Simulation summary

| Compound | System | Functional | Remark | Result |
|---|---|---|---|---|
| clean RuAl(110) with adsorbed CF3COOH | non-dissociative adsorption, θ = 1.00 nm⁻² | r2SCAN+rVV10 | - | distortion energy of the surface on adsorption 0.19 eV; adsorbate contribution to the deformation energy 2.67 eV; interaction energy (E_int) of the distorted fragments, adsorbate and surface -4.27 eV; nonlocal dispersion component of E_ads -0.41 eV |
| NH2 on the fluorinated rutile TiO2(110) surface carrying 5.2 terminal and 5.2 bridging F atoms per nm² | non-dissociative adsorption, θ = 0.87 nm⁻² | r2SCAN+rVV10 | the surface is metastable, as it has a lower form | distortion energy of the surface on adsorption 0.92 eV; adsorbate contribution to the deformation energy 0.08 eV; interaction energy (E_int) of the distorted fragments, adsorbate and surface -1.61 eV; nonlocal dispersion component of E_ads -0.16 eV; ΔE_ZPE on adsorption 0.14 eV; highest adsorbate harmonic frequency 3532 cm-1 |
| acetone adsorbed on Co(0001), with a full layer of H in fcc hollows | non-dissociative adsorption, θ = 1.19 nm⁻² | r2SCAN+rVV10 | at best metastable, as a reacted form is lower in r2SCAN+rVV10 | distortion energy of the surface on adsorption 0.00 eV; adsorbate contribution to the deformation energy 0.00 eV; interaction energy (E_int) of the distorted fragments, adsorbate and surface -0.38 eV; nonlocal dispersion component of E_ads -0.27 eV |
| clean Cu2O(111) with adsorbed HCOOH | non-dissociative adsorption, θ = 0.81 nm⁻² | r2SCAN+rVV10 | partly dissociated, with a bond stretched by over 18% | distortion energy of the surface on adsorption 0.47 eV; adsorbate contribution to the deformation energy 0.87 eV; interaction energy (E_int) of the distorted fragments, adsorbate and surface -2.90 eV; nonlocal dispersion component of E_ads -0.18 eV; ΔE_ZPE on adsorption -0.05 eV; highest adsorbate harmonic frequency 3046 cm-1 |
| CO adsorbed on a free monolayer of WSe2 | coverage 0.66 per nm², intact | r2SCAN+rVV10 | - | distortion energy of the surface on adsorption 0.00 eV; adsorbate contribution to the deformation energy 0.00 eV; interaction energy (E_int) of the distorted fragments, adsorbate and surface -0.11 eV; nonlocal dispersion component of E_ads -0.08 eV; ΔE_ZPE on adsorption 0.01 eV; highest adsorbate harmonic frequency 2184 cm-1 |
| SiMe4 adsorbed on amorphous HfO2 with 6.7 OH per nm² | non-dissociative adsorption, θ = 0.84 nm⁻² | r2SCAN+rVV10 | one small patch, and a learned potential made the glass | distortion energy of the surface on adsorption 0.01 eV; adsorbate contribution to the deformation energy 0.02 eV; interaction energy (E_int) of the distorted fragments, adsorbate and surface -0.69 eV; nonlocal dispersion component of E_ads -0.43 eV |
| EtOH adsorbed on bare Pt(111) | coverage 0.94 per nm², intact | r2SCAN+rVV10 | - | distortion energy of the surface on adsorption 0.03 eV; adsorbate contribution to the deformation energy 0.03 eV; interaction energy (E_int) of the distorted fragments, adsorbate and surface -0.89 eV; nonlocal dispersion component of E_ads -0.34 eV |
| AlCl3 adsorbed on bare InP(110) | coverage 0.68 per nm², intact | r2SCAN+rVV10 | - | distortion energy of the surface on adsorption 0.41 eV; adsorbate contribution to the deformation energy 1.08 eV; interaction energy (E_int) of the distorted fragments, adsorbate and surface -3.88 eV; nonlocal dispersion component of E_ads -0.34 eV; ΔE_ZPE on adsorption 0.02 eV; highest adsorbate harmonic frequency 538 cm-1 |